Simulation summary

Sr3Ni3Zn (Cmcm) by r²SCAN → average net Bader charge per Sr atom 1.18 e, average net Bader charge per Ni atom -1.03 e, average net Bader charge per Zn atom -0.45 e
Ca₂ScMgO (P4/mmm, #123) by r²SCAN → mean Bader basin volume V_Bader of Ca 16.0 Å^3, mean Bader basin volume V_Bader of Sc 25.1 Å^3, mean Bader basin volume V_Bader of Mg 40.2 Å^3, mean Bader basin volume V_Bader of O 16.1 Å^3
La₆Ag₅In (Cmmm, #65) by r²SCAN → La 5d contribution to N(EF) in states per eV per La atom 1.15, La 4f contribution to N(EF) in states per eV per La atom 0.10, Ag 4d contribution to N(EF) in states per eV per Ag atom 0.069, In 5s contribution to N(EF) in states per eV per In atom 0.034, In 5p contribution to N(EF) in states per eV per In atom 0.35
Ta₂AuAl (Pmmm, #47) by r²SCAN → average net Bader charge per Ta atom 0.42 e, average net Bader charge per Au atom -1.60 e, average net Bader charge per Al atom 0.77 e
C₃₂H₃₄ (P1̄, #2) by r2SCAN+rVV10 → enthalpy of formation -0.04 eV atom⁻¹
RbLi2TeI (I4mm) by r2SCAN+rVV10 shifted to the HSE06 gap → index of refraction at 589 nm for light polarized perpendicular to the c-axis 2.06, c-axis refractive index at 589 nm 2.08
Na₂Hg(HF₂)F₄ (Pnnm, #58) by r2SCAN shifted to the HSE06 gap → long-wavelength index of refraction 1.57, high-frequency dielectric constant 2.46, RI at 589 nm 1.61, long-wavelength Δn 0.143, Δn at 589 nm 0.179, threshold energy for direct absorption of 1 per micrometer 3.46 eV
pyrochlore La2Hf2O7 (Fd-3m) by r²SCAN → energy spacing of the two uppermost valence bands 0.00 eV
AgMgGaSe3 (Cm) by r2SCAN+rVV10 shifted to the HSE06 gap → long-wavelength index of refraction 2.47, high-frequency dielectric constant 6.08, RI at 589 nm 2.64, long-wavelength Δn 0.032, Δn at 589 nm 0.445, threshold energy for direct absorption of 1 per micrometer 1.49 eV
Ag₂CuMgCl₆ (P1, #1) by r²SCAN → ΔE to next VB (same spin) 0.01 eV
ordered CaPt₂In₀.₅Al₁.₅ (P4̄m2, #115) by r²SCAN → enthalpy of formation -1.01 eV atom⁻¹
MnCo2Zn (Imm2) by r²SCAN → unscreened free-carrier plasma energy ħω_p 5.61 eV, unscreened plasma energy (minimum over polarisation directions) 5.39 eV, lowest plasmon energy 15.16 eV, negative of the ratio of the real to the imaginary part of the permittivity at 633 nm 0.05, solar absorptance of an opaque sample 42 %, VLT (10 nm film) 30 %